Crystal	Case	Method	Remark	ΔE_ads, reactive, from the gas phase (exothermic < 0) [eV]
BuPO3H2 adsorbed on bare TiN(100)	coverage 0.56 per nm², reacted: split into C4H10PO3 (on Ti) and H (on Ti), 1 O-H bond opened	vdW-DF2	the same calculation in r2SCAN+rVV10 missed its lab check; other products may be lower	-3.10